When Hf0.5Zr0.5O2 in the tetragonal P42/nmc phase with 12.5% yttrium and 6.25% molybdenum substitution on the cation sublattice (fully relaxed Hf13Zr13Y4Mo2O64 supercell, one special quasi-random structure) is calculated with r2SCAN+rVV10 (remark: the tetragonal cell is distorted, and is tetragonal only on average), the effective coordination number of Y is 7.6, the average bond length of Y is 2.304 Å, the effective coordination number of Hf is 6.6, the average bond length of Hf is 2.137 Å, the effective coordination number of Zr is 6.9 and the average bond length of Zr is 2.160 Å.